Computed values

Rh(100) surface carrying 0.9 adsorbed iodine atoms per nm², with no termination before adsorption, 1.15 nm² supercell
functional: r2SCAN+rVV10
remark: from a provisional projection; its electronic state is in doubt
initial mean ICOHP of intact Rh–Rh backbonds, surface Rh later bonded to 1 added I: -1.33 eV
⟨ICOHP⟩ of intact Rh–Rh backbonds, after modification, surface Rh with 1 added I: -1.24 eV